{"compound": "Ru", "space_group": "P63/mmc", "system": "shear plane (10-11), shear direction [-12-10], remaining stresses zero", "method": "r²SCAN", "remark": "past the first instability in r2SCAN", "distance between the Ru-Ru neighbours that the load stretches most (at 14% shear strain) [Å]": 2.887, "distance between the Ru-Ru neighbours that the load stretches most (at 17.5% shear strain) [Å]": 2.946, "distance between the Ru-Ru neighbours that the load stretches most (at 18.8% shear strain) [Å]": 2.973, "distance between the Ru-Ru neighbours that the load stretches most (at 21% shear strain) [Å]": 3.023, "distance between the Ru-Ru neighbours that the load stretches most (at 24.5% shear strain) [Å]": 3.289}